At the DFT (r2SCAN) level, a near-interface N vacancy in SiO2/Si3N4 (interface 2, depth 0.3 Å into a-Si3N4, 3 silicon neighbors) (remark: one site in one model; a metastable level in HSE06; the same calculation in HSE06 missed its lab check) shows a (+1/0) charge transition level above the VBM of amorphous Si3N4 of 2.61 eV and a (0/-1) charge transition level above the VBM of amorphous Si3N4 of 1.45 eV.